Simulation summary

[r2SCAN meta-GGA] MgPt2Al (I4/mmm), neutral Pt vacancy, 32-atom cell: electronic DOS in a window of about ±0.4 eV centered on the Fermi energy = 0.288 states/eV per atom
[DFT (PBEsol)] Co₃Ir₂PtTi₂ (C2/m): electronic DOS in a window of about ±0.4 eV centered on the Fermi energy = 1.035 states/eV per atom, VRH shear modulus G = 158.1 GPa, VRH Young's modulus = 397.4 GPa, ω_max(Γ) of the simulation cell = 296.1 1/cm, mixing enthalpy with respect to R3̄m Ti₂Co₃Ir₃ and R3̄m Ti₂Co₃Pt₃ = -2.588 meV atom⁻¹, νH = 0.257
[DFT (PBEsol)] Zr5C3N2 (C2/m), Nb substituting for Zr (site 3 of 3), 1 in 15: electronic DOS in a window of about ±0.4 eV centered on the Fermi energy = 0.255 states/eV per atom
[v2-sregTM] Y2Cu4AlGe3 (C222), Sb substituting for Ge (5-fold site), 1 in 9: electronic DOS in a window of about ±0.4 eV centered on the Fermi energy = 0.313 states/eV per atom